NbAu2Zn in Fm-3m (on the lattice of NbRh2Zn) was studied in vdW-DF2, where its density of states within about 0.2 eV of the Fermi level equals 0.628 states/eV per atom and its mean Fermi velocity equals 4.194 10⁵ m/s.
Within DFT-PBEsol, Fe7Co2 in P-3m1 (+1.5% biaxial strain in the (0001) plane) is found to have a density of states within about 0.2 eV of the Fermi level of 0.607 states/eV per atom, a spin polarisation near the Fermi level of 6.62 %, a largest spin moment on one atom of 2.566 μB and a mean in-plane stress, positive in tension of 6.299 GPa.
tetragonal Zr-Mn compound Zr₂Mn in I4/mmm was studied in DFT-PBEsol, where its density of states within about 0.2 eV of the Fermi level equals 1.305 states/eV per atom and its mean Fermi velocity equals 2.512 10⁵ m/s.
Within DFT-r2SCAN, rhombohedral Ti-V-Fe compound Ti₂V₃Fe in R3̄m is found to have a density of states within about 0.2 eV of the Fermi level of 0.870 states/eV per atom, a shear modulus (Hill average) of 64.31 GPa, a Young's modulus (Hill average) of 172.6 GPa, an elastic constant C11 of 253.5 GPa, an elastic constant C12 of 124.6 GPa and an elastic constant C13 of 153.7 GPa.